scalar-relativistic r2SCAN gives an isolated neutral Ta–Hg atom pair (lowest electronic state found, relative to the separated-atom limit) (remark: not checked against measurements; lacks spin-orbit coupling, which matters here) an interatomic potential energy U(r) at r = 2 Å of 4.296 eV, an interatomic potential energy U(r) at r = 2.2 Å of 1.457 eV, an interatomic potential energy U(r) at r = 2.4 Å of 0.245 eV, an interatomic potential energy U(r) at r = 2.6 Å of -0.197 eV and an interatomic potential energy U(r) at r = 2.8 Å of -0.358 eV.

scalar-relativistic r2SCAN predicts that an isolated neutral Re–Ir atom pair (lowest electronic state found, relative to the separated-atom limit) (remark: not checked against measurements; lacks spin-orbit coupling, which matters here) has an interatomic potential energy U(r) at r = 1.1 Å of 176.2 eV, an interatomic potential energy U(r) at r = 1.2 Å of 105.8 eV, an interatomic potential energy U(r) at r = 1.3 Å of 62.65 eV, an interatomic potential energy U(r) at r = 1.4 Å of 35.79 eV, an interatomic potential energy U(r) at r = 1.5 Å of 19.28 eV and an interatomic potential energy U(r) at r = 1.6 Å of 9.213 eV.